Simulation summary

low-density amorphous InGaZnO4 (4.75 g/cm³) with an O vacancy, structure 5, 168 atoms per cell, EF = EC, μ = ½E(O2) | r2SCAN (remark: a learned potential made the glass; not checked against measurements; corrected for the glass's own relaxation) | E_form,min + E_mig (long-range), charge +2: 4.13 eV